We ran r2SCAN on Ba₂In₂O₅ (P4/mmm) (remark: has imaginary modes) and found that its min. phonon freq. (imag. as negative) is -58 cm^-1, its phonon cut-off frequency ν_max is 743 cm^-1 and its highest zone-center longitudinal optical phonon frequency is 743 cm^-1. We ran r2SCAN+U on ZnNiSnF6 (P312) (remark: has imaginary modes) and found that its min. phonon freq. (imag. as negative) is -20 cm^-1, its phonon cut-off frequency ν_max is 462 cm^-1 and its highest zone-center longitudinal optical phonon frequency is 453 cm^-1. We ran r2SCAN on CaBi₂S₂F₄ (I4/mmm) (remark: has imaginary modes) and found that its min. phonon freq. (imag. as negative) is -76 cm^-1, its phonon cut-off frequency ν_max is 432 cm^-1 and its highest zone-center longitudinal optical phonon frequency is 431 cm^-1. We ran r2SCAN+U on BaCo₂(PO₄)₂ (P3̄) (remark: has imaginary modes) and found that its min. phonon freq. (imag. as negative) is -19 cm^-1, its phonon cut-off frequency ν_max is 1271 cm^-1 and its highest zone-center longitudinal optical phonon frequency is 1266 cm^-1. We ran r2SCAN on Ca4GaNbO8 (P21/c) (remark: has imaginary modes) and found that its min. phonon freq. (imag. as negative) is -54 cm^-1, its phonon cut-off frequency ν_max is 835 cm^-1 and its highest zone-center longitudinal optical phonon frequency is 835 cm^-1. We ran r2SCAN+rVV10 on BaSn₄Te₅ (Immm) (remark: has imaginary modes) and found that its min. phonon freq. (imag. as negative) is -52 cm^-1, its phonon cut-off frequency ν_max is 169 cm^-1 and its highest zone-center longitudinal optical phonon frequency is 169 cm^-1. We ran r2SCAN on YAgSnSe₃ (Cmcm) (remark: has imaginary modes) and found that its min. phonon freq. (imag. as negative) is -68 cm^-1, its phonon cut-off frequency ν_max is 214 cm^-1 and its highest zone-center longitudinal optical phonon frequency is 214 cm^-1. When BaMg₂(BO₃)₂ (P1̄) is calculated with r2SCAN (remark: has imaginary modes), the min. phonon freq. (imag. as negative) is -13 cm^-1, the phonon cut-off frequency ν_max is 1422 cm^-1 and the highest zone-center longitudinal optical phonon frequency is 1421 cm^-1. We ran r2SCAN on GaNbF₆ (R3̄) (remark: has imaginary modes) and found that its min. phonon freq. (imag. as negative) is -40 cm^-1, its phonon cut-off frequency ν_max is 697 cm^-1 and its highest zone-center longitudinal optical phonon frequency is 696 cm^-1. When Sr2YWO6 (C2/m) is calculated with r2SCAN+U (remark: has imaginary modes), the min. phonon freq. (imag. as negative) is -56 cm^-1 and the phonon cut-off frequency ν_max is 808 cm^-1. We ran r2SCAN on Ba₄Nb₁₄O₂₃ (Cmmm) (remark: has imaginary modes) and found that its min. phonon freq. (imag. as negative) is -73 cm^-1. We ran r2SCAN+rVV10 on V2MoSe2S4 (P3m1) (remark: has imaginary modes) and found that its min. phonon freq. (imag. as negative) is -13 cm^-1. We ran r2SCAN+U on SrBiFeO₄ (P2₁/m) (remark: has imaginary modes) and found that its min. phonon freq. (imag. as negative) is -63 cm^-1, its phonon cut-off frequency ν_max is 729 cm^-1 and its highest zone-center longitudinal optical phonon frequency is 729 cm^-1. When Ba₂LaSbO₆ (Pn3̄) is calculated with r2SCAN (remark: has imaginary modes), the min. phonon freq. (imag. as negative) is -71 cm^-1 and the phonon cut-off frequency ν_max is 735 cm^-1. When K₃AgF₆ (P2₁/c) is calculated with r2SCAN (remark: has imaginary modes), the min. phonon freq. (imag. as negative) is -29 cm^-1, the phonon cut-off frequency ν_max is 470 cm^-1 and the highest zone-center longitudinal optical phonon frequency is 470 cm^-1. We ran r2SCAN on Ag₃ZnF₇ (Cm) (remark: has imaginary modes) and found that its min. phonon freq. (imag. as negative) is -44 cm^-1, its phonon cut-off frequency ν_max is 459 cm^-1 and its highest zone-center longitudinal optical phonon frequency is 459 cm^-1.